DFT results

We ran PBEsol on a two-dimensional (2D) nanosheet of V$_2$TaNbAs$_4$Br$_4$ and found that its average nearest-neighbour interatomic distance is 2.518 Å, its distance between the outermost atomic planes is 3.404 Å, its cell parameter a is 6.756 Å, its length of lattice vector b is 11.67 Å, its Nb–neighbour distance averaged over the 6 closest atoms is 2.614 Å and its Ta–neighbour distance averaged over the 6 closest atoms is 2.599 Å.
We ran PBE on the (11$\bar{2}$0) surface of Co$_2$PBr (space group P$\bar{6}$m2) (6.5 Å film) and found that its average nearest-neighbour interatomic distance is 2.217 Å, its slab thickness between the outermost nuclei is 6.340 Å and its minimum nearest-neighbour distance is 2.138 Å.
We ran PBE on the (11$\bar{2}$0) surface of HfNbC$_2$ (space group R$\bar{3}$m) (4.8 Å film) and found that its average nearest-neighbour interatomic distance is 2.198 Å, its slab thickness between the outermost nuclei is 3.193 Å and its minimum nearest-neighbour distance is 2.164 Å.
We ran PBE on the (010) surface of ordered Ta$_{0.5}$Nb$_{0.5}$ (space group Cmme) (7.0 Å film) and found that its average nearest-neighbour interatomic distance is 2.807 Å, its slab thickness between the outermost nuclei is 4.556 Å and its minimum nearest-neighbour distance is 2.797 Å.
We ran PBE+D3(BJ) on a two-dimensional (2D) nanosheet of nickel(II) selenide (NiSe) (space group P4/nmm) (3 layers) and found that its average nearest-neighbour interatomic distance is 2.353 Å, its distance between the outermost atomic planes is 13.34 Å and its mean interlayer distance is 5.157 Å.
We ran PBEsol on the (11$\bar{2}$0) surface of ScCuS$_2$ (space group P3m1) (3.7 Å film) and found that its average nearest-neighbour interatomic distance is 2.271 Å, its slab thickness between the outermost nuclei is 2.409 Å and its minimum nearest-neighbour distance is 2.218 Å.
When the (110) surface of LaSO (space group Cmce) (5.4 Å film) is calculated with PBEsol, the average nearest-neighbour interatomic distance is 2.145 Å, the slab thickness between the outermost nuclei is 4.395 Å and the minimum nearest-neighbour distance is 2.102 Å.
We ran PBEsol on the (100) surface of ordered In$_{0.6}$Ga$_{0.4}$Sb (space group C2) (5.0 Å film) and found that its average nearest-neighbour interatomic distance is 2.760 Å, its slab thickness between the outermost nuclei is 3.183 Å and its minimum nearest-neighbour distance is 2.687 Å.
When the (110) surface of ZrMnAuIn (space group P4mm) (4.9 Å film) is calculated with PBE, the average nearest-neighbour interatomic distance is 2.735 Å, the slab thickness between the outermost nuclei is 3.470 Å and the minimum nearest-neighbour distance is 2.614 Å.
We ran PBE on the (11$\bar{2}$0) surface of wurtzite cuprous chloride (7.7 Å film) and found that its average nearest-neighbour interatomic distance is 2.268 Å, its slab thickness between the outermost nuclei is 5.988 Å and its minimum nearest-neighbour distance is 2.233 Å.
We ran LDA on the (100) surface of monoclinic gallia (17.7 Å film) and found that its average nearest-neighbour interatomic distance is 1.851 Å, its slab thickness between the outermost nuclei is 15.89 Å and its minimum nearest-neighbour distance is 1.815 Å.
We ran PBE on the (11$\bar{2}$0) surface of W$_2$MoTaN$_4$ (space group P3m1) (7.2 Å film) and found that its average nearest-neighbour interatomic distance is 2.096 Å, its slab thickness between the outermost nuclei is 5.749 Å and its minimum nearest-neighbour distance is 1.997 Å.
When the (101) surface of CuBi$_2$ (space group I4/mcm) (6.6 Å film) is calculated with PBEsol, the average nearest-neighbour interatomic distance is 2.712 Å, the slab thickness between the outermost nuclei is 4.663 Å and the minimum nearest-neighbour distance is 2.601 Å.
When a sheet of InGaSe2 (space group R3m) (1 layer) is calculated with PBE+D3(BJ), the average nearest-neighbour interatomic distance is 2.574 Å, the distance between the outermost atomic planes is 5.134 Å and the cell parameter a is 3.891 Å.
When the (100) surface of PdAg$_3$ (space group I4/mmm) (10.3 Å film) is calculated with PBE, the average nearest-neighbour interatomic distance is 2.841 Å, the slab thickness between the outermost nuclei is 8.253 Å and the minimum nearest-neighbour distance is 2.801 Å.
We ran PBEsol on the (10-10) surface of CoNi2Al3 (space group P-3m1) (3.5 Å film) and found that its average nearest-neighbour interatomic distance is 2.347 Å, its slab thickness between the outermost nuclei is 2.364 Å and its minimum nearest-neighbour distance is 2.303 Å.
We ran PBE on the (110) surface of fluorite-type Al$_2$Cu (12.3 Å film) and found that its average nearest-neighbour interatomic distance is 2.497 Å, its slab thickness between the outermost nuclei is 10.25 Å and its minimum nearest-neighbour distance is 2.491 Å.
We ran PBE on the (010) surface of Li$_2$PdO$_2$ (space group Immm) (5.7 Å film) and found that its average nearest-neighbour interatomic distance is 1.941 Å, its slab thickness between the outermost nuclei is 3.875 Å and its minimum nearest-neighbour distance is 1.899 Å.
We ran PBE on the (101) surface of La$_2$Cu$_2$In (space group P4/mbm) (3.5 Å film) and found that its average nearest-neighbour interatomic distance is 2.750 Å, its slab thickness between the outermost nuclei is 2.687 Å and its minimum nearest-neighbour distance is 2.550 Å.
When the (10$\bar{1}$0) surface of nickel monoaluminide (NiAl) (space group R$\bar{3}$m) (5.5 Å film) is calculated with PBEsol, the average nearest-neighbour interatomic distance is 2.392 Å, the slab thickness between the outermost nuclei is 4.732 Å and the minimum nearest-neighbour distance is 2.341 Å.
We ran PBEsol on the (11$\bar{2}$0) surface of ordered Hg$_{0.5}$Zn$_{0.5}$Se (space group P3m1) (6.2 Å film) and found that its average nearest-neighbour interatomic distance is 2.454 Å, its slab thickness between the outermost nuclei is 4.670 Å and its minimum nearest-neighbour distance is 2.380 Å.
We ran PBE on the (010) surface of Sb$_2$SeTe$_2$ (space group Cm) (4.2 Å film) and found that its average nearest-neighbour interatomic distance is 2.705 Å, its slab thickness between the outermost nuclei is 4.700 Å and its minimum nearest-neighbour distance is 2.579 Å.
When the (11$\bar{2}$0) surface of B4 magnesium selenide (10.5 Å film) is calculated with PBEsol, the average nearest-neighbour interatomic distance is 2.527 Å, the slab thickness between the outermost nuclei is 8.732 Å and the minimum nearest-neighbour distance is 2.488 Å.
We ran PBE+D3(BJ) on a sheet of InS (space group P63/mmc) (2 layers) and found that its average nearest-neighbour interatomic distance is 2.537 Å, its distance between the outermost atomic planes is 13.30 Å and its mean interlayer distance is 8.113 Å.
We ran PBE on the (100) surface of ordered W$_{0.5}$Mo$_{0.5}$ (space group Cmmm) (9.5 Å film) and found that its average nearest-neighbour interatomic distance is 2.664 Å, its slab thickness between the outermost nuclei is 7.639 Å and its minimum nearest-neighbour distance is 2.632 Å.
We ran PBEsol on the (110) surface of ScInAl$_2$N$_4$ (space group Imma) (10.8 Å film) and found that its average nearest-neighbour interatomic distance is 2.080 Å, its slab thickness between the outermost nuclei is 8.991 Å and its minimum nearest-neighbour distance is 1.968 Å.
We ran PBE on the (11$\bar{2}$0) surface of ordered Mg$_{0.5}$Zn$_{0.5}$Se (space group P3m1) (6.2 Å film) and found that its average nearest-neighbour interatomic distance is 2.461 Å, its slab thickness between the outermost nuclei is 4.514 Å and its minimum nearest-neighbour distance is 2.393 Å.
When a (001) slab of TiAl$_2$ (about 12 Å thick, with Si for the outermost Al) is calculated with PBEsol, the average nearest-neighbour interatomic distance is 2.719 Å, the distance between the outermost atomic planes is 10.01 Å and the substituent–host NN distance in the slab is 2.785 Å.
When the (010) surface of MnFe2Co2 (space group Imm2) (6.9 Å film) is calculated with PBEsol (remark: doubtful), the average nearest-neighbour interatomic distance is 2.412 Å, the slab thickness between the outermost nuclei is 5.417 Å and the minimum nearest-neighbour distance is 2.383 Å.
When a sheet of Ga2SeS (space group R3m) (2 layers) is calculated with PBE+D3(BJ), the average nearest-neighbour interatomic distance is 2.420 Å, the distance between the outermost atomic planes is 12.57 Å and the mean interlayer distance is 7.842 Å.
We ran r2SCAN on the (11$\bar{2}$0) surface of ordered Ga$_{0.4}$Al$_{0.6}$Sb (space group Cm) (8.7 Å film) and found that its average nearest-neighbour interatomic distance is 2.654 Å, its slab thickness between the outermost nuclei is 7.155 Å and its minimum nearest-neighbour distance is 2.634 Å.
When the (100) surface of Ga$_3$SbS$_4$ (space group I4/mmm) (13.7 Å film) is calculated with PBE, the average nearest-neighbour interatomic distance is 2.617 Å, the slab thickness between the outermost nuclei is 11.02 Å and the minimum nearest-neighbour distance is 2.508 Å.